First-principles data

Task: estimate the DFT (r2SCAN) result for Cu$_3$NiCo$_2$(11$\bar{2}$0) surface [#156] (t$_{film}$ = 6.2 Å).
Answer: density of states within about 0.2 eV of the Fermi level 0.633 states/eV per atom, spin polarisation near the Fermi level -52.14 % and largest spin moment on one atom 2.157 μB

Task: estimate the hybrid DFT (HSE06) result for a (11$\bar{2}$0) slab of VTi$_2$WC$_4$ (~8 Å thick, outermost Ti replaced by Nb).
Answer: calculated band gap 0.00 eV

Q: What does r2SCAN+rVV10 give for ordered Ga$_{0.25}$Al$_{0.75}$P$_{0.5}$As$_{0.5}$(11$\bar{2}$0) surface [#156] (t$_{film}$ = 7.9 Å)?
A: The ionization energy is 5.81 eV.

Q: What does DFT (r2SCAN) give for Al$_2$LaC$_2$(10$\bar{1}$1) surface [#164] (t$_{film}$ = 8.2 Å)?
A: The mean distance to the nearest neighbour is 2.172 Å, the distance between the film's outermost nuclei is 6.554 Å and the shortest distance between two atoms is 1.990 Å.

Task: estimate the DFT (r2SCAN) result for the (100) surface of WP2 [Cmc21] (4.7 Å film).
Answer: mean distance to the nearest neighbour 2.247 Å, distance between the film's outermost nuclei 3.230 Å and shortest distance between two atoms 2.143 Å

Q: What does DFT (r2SCAN) give for the (110) surface of Sc3PdNi2 [P4/mmm] (6.7 Å film)?
A: The density of states within about 0.2 eV of the Fermi level is 0.688 states/eV per atom.

Task: estimate the DFT (r2SCAN) result for double perovskite MnCoY$_2$O$_6$.
Answer: magnetic moment 0.60 μB per atom

Task: estimate the SevenNet-l3i5 (machine-learned potential) result for Si substituting for Al in D019 YAl3 [P63/mmc] (1 in 18).
Answer: substitution energy -0.31 eV

Q: What does CAM-B3LYP give for CaZnCdTeO6 [R3]?
A: The volume is 12.5 Å³ per atom.

Task: estimate the DFT (r2SCAN) result for Gd$_2$CCl(11$\bar{2}$0) surface [#166] (t$_{film}$ = 3.6 Å).
Answer: electron affinity 2.64 eV

Q: What does PET-MAD-S 1.6 (machine-learned potential) give for the (001) surface of ScCu2Si [Cmcm] (12.6 Å film)?
A: The surface energy is 1.91 J/m².

Q: What does PBEsol+DMFT give for the (110) surface of VMoFe2 [P4/mmm] (7.7 Å film)?
A: The largest lasting moment of a d shell in the paramagnet is 0.550 μB, the largest instantaneous moment of a d shell is 1.983 μB and the mass enhancement of the quasiparticles is 1.548.